DFT results

When the gas-phase reaction AlCl2(NHEt) → AlHCl2 + HN=CHMe is calculated with PBE0-D3(BJ) (remark: not checked against measurements; the saddle lies below the separated products), the activation enthalpy at 298 K (one step) is 135.8 kJ/mol and the activation entropy at 298 K and 1 bar (one step) is -13 J/(mol K).

We ran PW6B95-D3(BJ)//ωB97X-D3(BJ) on the gas-phase oxidative addition Rh(acac) + N2H4 → Rh(acac)(NH2)2 (acac: acetylacetonate) (remark: the same calculation in ωB97M-V missed its lab check on activation energies; a ground state's spin is unsure) and found that its activation enthalpy at 298 K (from separated reactants, triplet path) is 5.0 kJ/mol.

We ran PBE0-D3(BJ)//ωB97X-D3(BJ) on the gas-phase ligand exchange RuF5 + Si2H6 → RuHF4 + SiH3SiH2F (remark: not checked against measurements) and found that its activation enthalpy at 298 K (from separated reactants, quartet path) is -57.1 kJ/mol.

When the gas-phase reaction Ta(iPr)Cl4 → TaHCl4 + propene is calculated with r2SCAN-D4//PBE0-D3(BJ) (remark: not checked against measurements; the saddle lies below the separated products), the activation enthalpy at 298 K (one step) is 98.8 kJ/mol.

When the gas-phase reaction TiF4 + H2S → TiF3(SH) + HF is calculated with r2SCAN-D4//PBE0-D3(BJ) (remark: not checked against measurements; the saddle lies below the separated products; the barrier from the reactants' complex may be much higher), the activation enthalpy at 298 K (one step, from separated reactants) is 64.2 kJ/mol.

When MoO2Cl2 + H2 → MoH(O)(OH)Cl2 (addition, gas phase) is calculated with PBE0-D3(BJ)//ωB97X-D3(BJ) (remark: not checked against measurements), the activation enthalpy at 298 K (from separated reactants, singlet path) is 162.3 kJ/mol.

When the gas-phase protolysis SiH(CH3)3 + HI → SiI(CH3)3 + H2 is calculated with PBE0-D3(BJ)//ωB97X-D3(BJ) (remark: the same calculation in ωB97M-V missed its lab check on activation energies), the activation enthalpy at 298 K (from separated reactants, singlet path) is 102.6 kJ/mol.

We ran ωB97M-V on the gas-phase reaction W(NtBu)2(OtBu)2 → W(NtBu)2(OH)(OtBu) + Me2C=CH2 (remark: not checked against measurements) and found that its activation enthalpy at 298 K (one step) is 219.1 kJ/mol, its Gibbs energy of activation at 298 K and 1 bar (one step) is 214 kJ/mol, its Gibbs energy of activation at 500 K and 1 bar (one step) is 211 kJ/mol, its Gibbs energy of activation at 700 K and 1 bar (one step) is 208 kJ/mol and its activation entropy at 298 K and 1 bar (one step) is 17 J/(mol K).

When the gas-phase reaction Hf(N(CH3)2)4 → Hf(CH3NCH2)(N(CH3)2)2 + HN(CH3)2 is calculated with rev-vdW-DF2//PBE0-D3(BJ) (remark: the same calculation in ωB97M-V missed its lab check on main-group barriers; the saddle lies below the separated products), the activation enthalpy at 298 K (one step) is 139.9 kJ/mol.

We ran r2SCAN-D4//ωB97X-D3(BJ) on the gas-phase oxidative addition Ru(chd)(CO)2 + SiH2Cl2 → Ru(SiH2Cl)(chd)Cl(CO)2 (chd: 1,3-cyclohexadiene) (remark: the same calculation in ωB97M-V missed its lab check on activation energies; part of the path wasn't followed, so the barrier may be higher) and found that its activation enthalpy at 298 K (from separated reactants, singlet path) is -13.8 kJ/mol.

We ran r2SCAN-D4//ωB97X-D3(BJ) on the gas-phase silylation MoCp(CO)2(NO) + SiH4 → Mo(SiH3)(CO)2(NO) + CpH (remark: not checked against measurements; the saddle lies below the separated products) and found that its activation enthalpy at 298 K (from separated reactants, singlet path) is 221.1 kJ/mol.

We ran PBE0-D3(BJ)//ωB97X-D3(BJ) on the gas-phase reaction HfCpCl3 + Si(OH)(OSiH3)3 → HfCp(OH)Cl2 + SiCl(OSiH3)3 (second reactant: a molecular model of a lone silanol; surface modeled: silica) (remark: not checked against measurements; the saddle lies below the separated products; another of the model's groups binds in the highest saddle, which may lie too low) and found that its activation enthalpy at 298 K (from separated reactants, singlet path) is 30.3 kJ/mol.

We ran CCSD(T)//PBE0-D3(BJ) on the gas-phase reaction PH2(tBu) + NH3 → PH2(NH2) + isobutane (remark: not checked against measurements; the barrier from the reactants' complex may be much higher) and found that its activation enthalpy at 298 K (one step, from separated reactants) is 290.4 kJ/mol.

When the gas-phase reaction SiH3(nPr) → SiH2 + C3H8 is calculated with ωB97M-V//PBE0-D3(BJ) (remark: this method missed its lab check), the activation enthalpy at 298 K (one step) is 292.9 kJ/mol, the Gibbs energy of activation at 298 K and 1 bar (one step) is 290 kJ/mol, the Gibbs energy of activation at 500 K and 1 bar (one step) is 289 kJ/mol and the Gibbs energy of activation at 700 K and 1 bar (one step) is 288 kJ/mol.

When the gas-phase reaction Al(iPr-amd)I2 → AlHI2 + CH3CH(CH3)NC(CH3)NC(CH3)CH3 (iPr-amd: N,N'-diisopropylacetamidinate) is calculated with PBE0-D3(BJ) (remark: the same calculation in ωB97M-V missed its lab check on main-group barriers; the saddle lies below the separated products; a bond opens before this saddle, over an unknown barrier), the activation enthalpy at 298 K (one step) is 180.1 kJ/mol and the activation entropy at 298 K and 1 bar (one step) is -17 J/(mol K).

When the gas-phase reaction Ag(NEtMe) → AgH + MeN=CHMe is calculated with PBE0-D3(BJ) (remark: not checked against measurements), the activation enthalpy at 298 K (one step) is 145.8 kJ/mol and the activation entropy at 298 K and 1 bar (one step) is 1 J/(mol K).

We ran ωB97M(2)//PBE0-D3(BJ) on the gas-phase reaction Ti(NMe2)3(OMe) → TiH(NMe2)3 + HCHO (remark: not checked against measurements; the saddle lies below the separated products) and found that its activation enthalpy at 298 K (one step) is 242.3 kJ/mol.

We ran PBE0-D3(BJ)//ωB97X-D3(BJ) on the gas-phase reaction Si(CH3)3(OCH3) + C6H5OH → Si(CH3)3(OC6H5) + CH3OH (second reactant: a molecular model of a phenolic hydroxyl; surface modeled: an oxidised carbon mask, or a resist) (remark: not checked against measurements) and found that its activation enthalpy at 298 K (from separated reactants, singlet path) is 110.3 kJ/mol.

We ran r2SCAN-D4//PBE0-D3(BJ) on the gas-phase reaction AsH2(OSiMe3) → AsH + SiMe3(OH) (remark: not checked against measurements; the products need a change of spin) and found that its activation enthalpy at 298 K (one step) is 205.4 kJ/mol.

We ran r2SCAN-D4//ωB97X-D3(BJ) on In(CH3)3 + SiH4 → In(SiH3)(CH3)2 + CH4 (silylation, gas phase) (remark: not checked against measurements) and found that its activation enthalpy at 298 K (from separated reactants, singlet path) is 123.4 kJ/mol.

When the gas-phase reaction Nb(OiPr)5 + H2O → Nb(OH)(OiPr)4 + iPrOH is calculated with ωB97M-V//PBE0-D3(BJ) (remark: not checked against measurements; the saddle lies below the separated products; the reactants first form a complex; the barrier from the reactants' complex may be much higher), the activation enthalpy at 298 K (one step, from separated reactants) is -20.8 kJ/mol, the Gibbs energy of activation at 298 K and 1 bar (one step, from separated reactants) is 31 kJ/mol, the Gibbs energy of activation at 500 K and 1 bar (one step, from separated reactants) is 66 kJ/mol and the Gibbs energy of activation at 700 K and 1 bar (one step, from separated reactants) is 101 kJ/mol.

We ran r2SCAN+rVV10//PBE0-D3(BJ) on the gas-phase reaction Al(CH2CHCH2)(CH3)2 → AlH(CH3)2 + CH2CCH2 (remark: the same calculation in ωB97M-V missed its lab check on main-group barriers; the saddle lies below the separated products; a bond opens before this saddle, over an unknown barrier) and found that its activation enthalpy at 298 K (one step) is 173.6 kJ/mol.

We ran CCSD(T)//ωB97X-D3(BJ) on the gas-phase addition MoO2Cl2 + SiH2Cl2 → MoO(SiH2ClO)Cl3 (remark: not checked against measurements; its basis overbinds saddles with such heavy atoms, so the barrier is probably too low) and found that its activation enthalpy at 298 K (from separated reactants, singlet path) is 81.4 kJ/mol.

We ran ωB97M(2)//PBE0-D3(BJ) on the gas-phase reaction WCl6 + H2O → WCl5(OH) + HCl (remark: not checked against measurements; the barrier from the reactants' complex may be much higher) and found that its activation enthalpy at 298 K (one step, from separated reactants) is 86.7 kJ/mol.

When the abstraction reaction IrH(CO)4 + CH3 → Ir(CO)4 + CH4 in the gas phase is calculated with ωB97M-V//ωB97X-D3(BJ) (remark: this method missed its lab check on activation energies; strong spin-orbit coupling is left out), the activation enthalpy at 298 K (from separated reactants, doublet path) is 6.2 kJ/mol.

When the gas-phase ligand exchange Mo(CH2CHCH2)Cp(CO)2 + SiH2Cl2 → MoCpCl(CO)2 + SiH2ClCH2CHCH2 is calculated with PW6B95-D3(BJ)//ωB97X-D3(BJ) (remark: not checked against measurements; part of the path wasn't followed, so the barrier may be higher), the activation enthalpy at 298 K (from separated reactants, singlet path) is 143.7 kJ/mol.

We ran r2SCAN-D4//PBE0-D3(BJ) on the gas-phase reaction RuCpEt(CO)2 + H2O → RuCp(OH)(CO)2 + C2H6 (remark: not checked against measurements; the barrier from the reactants' complex may be much higher) and found that its activation enthalpy at 298 K (one step, from separated reactants) is 184.8 kJ/mol.

We ran PBE0-D3(BJ) on the gas-phase reaction TaCl5 + H2S → TaCl4(SH) + HCl (remark: not checked against measurements; the saddle lies below the separated products; the barrier from the reactants' complex may be much higher) and found that its activation enthalpy at 298 K (one step, from separated reactants) is 13.3 kJ/mol and its activation entropy at 298 K and 1 bar (one step, from separated reactants) is -148 J/(mol K).

When the gas-phase reaction Al(C2H5)2(dmap) → AlH(C2H5)(dmap) + C2H4 (dmap: 1-dimethylamino-2-propoxide) is calculated with RPBE//PBE0-D3(BJ) (remark: the same calculation in ωB97M-V missed its lab check on main-group barriers), the activation enthalpy at 298 K (one step) is 181.4 kJ/mol.

When the gas-phase reaction Al(Me-amd)(C2H5)2 → AlH(Me-amd)(C2H5) + C2H4 (Me-amd: N,N'-dimethylacetamidinate) is calculated with RPBE//PBE0-D3(BJ) (remark: the same calculation in ωB97M-V missed its lab check on main-group barriers), the activation enthalpy at 298 K (one step) is 187.8 kJ/mol.

When the gas-phase reaction BMe2(OEt) → BHMe2 + MeCHO is calculated with r2SCAN-D4//PBE0-D3(BJ) (remark: not checked against measurements), the activation enthalpy at 298 K (one step) is 212.3 kJ/mol.

When the gas-phase reaction AlMe2(tBu) → AlHMe2 + Me2C=CH2 is calculated with CCSD(T)//PBE0-D3(BJ) (remark: the same calculation in ωB97M-V missed its lab check), the activation enthalpy at 298 K (one step) is 129.7 kJ/mol.